TiW [Cmmm] was studied in r2SCAN meta-GGA, where its mean atomic volume equals 16.1 Å^3/atom.
Within rSCAN, La2ZnCd3 [P-6m2] (remark: doubtful: it includes the strain energy of another functional's geometry) is found to have an E_f of -0.38 eV atom⁻¹.
Within r2SCAN meta-GGA, Au2PdInSb [P3m1] is found to have an electronic DOS in a window of about ±0.2 eV centered on the Fermi energy of 0.404 states/eV per atom, a direction-averaged Drude plasma frequency of 5.731 eV, a Drude ħω_p (ab-plane component) of 6.184 eV, a c-axis Drude plasma frequency of 4.696 eV, a mean ρ0 × λ over crystal directions of 13.28 10⁻¹⁶ Ω m² and a ρλ figure of merit for basal-plane transport of 11.86 10⁻¹⁶ Ω m².
Within r2SCAN meta-GGA, Pb3HgSn2Te6 [Amm2] is found to have a mean atomic volume of 33.0 Å^3/atom.
BaAg2GeSSe3 [P1] (+2% uniaxial strain along [100]) was studied in SCAN+rVV10, where its calculated bandgap equals 0.55 eV.
M-type LuTaO4 [C2/c] was studied in r²SCAN+SOC, where its calculated bandgap equals 4.58 eV.
W5Mo4 [I4/mmm] was studied in HSE06 hybrid DFT, where its electronic DOS in a window of about ±0.2 eV centered on the Fermi energy equals 0.366 states/eV per atom.
Within r²SCAN+D3(BJ), Ca2CuZn [R3m] is found to have a lowest Γ-point phonon frequency excluding acoustic modes (imaginary reported as negative) of 112.0 1/cm.
Within DFT-LDA, NiPt4Al5 [P4/mmm] is found to have a calculated bandgap of 0.00 eV.
Within EAM (force field), AgNi7 [P4/mmm] is found to have a lowest Γ-point phonon frequency excluding acoustic modes (imaginary reported as negative) of 62.18 1/cm.
Within DFT (PBEsol), Ca3CdO4 [Pmmm] (-1% biaxial strain in the (001) plane) (remark: without LO-TO splitting) is found to have an ω_max(Γ) of 457 1/cm.
Fe5Ga [Cmmm] (+0.8% biaxial strain in the (001) plane) was studied in DFT-LDA, where its total magnetic moment per atom equals 1.83 μ_B/atom.
Ga2Te3 [I41md] (+0.75% biaxial strain in the (001) plane) was studied in HISS, where its calculated bandgap equals 1.95 eV. In the lab, unstrained Ga2Te3 (sphalerite type, F-43m) shows a band gap of 1.1 eV.
Within MACE-MPA-0 (machine-learned potential), BTaO4 [F-43m] is found to have a lowest Γ-point phonon frequency excluding acoustic modes (imaginary reported as negative) of 58.12 1/cm.
InZn2 [I4/mmm] was studied in r2SCAN meta-GGA, where its electronic DOS in a window of about ±0.2 eV centered on the Fermi energy equals 0.279 states/eV per atom, its direction-averaged Drude plasma frequency equals 11.27 eV, its Drude ħω_p (ab-plane component) equals 11.46 eV, its c-axis Drude plasma frequency equals 10.88 eV, its mean ρ0 × λ over crystal directions equals 6.718 10⁻¹⁶ Ω m² and its ρλ figure of merit for basal-plane transport equals 6.559 10⁻¹⁶ Ω m².
Within HSE06 hybrid DFT, Ba6SrMg2Ca3 [Imm2] is found to have a mean atomic volume of 49.5 Å^3/atom.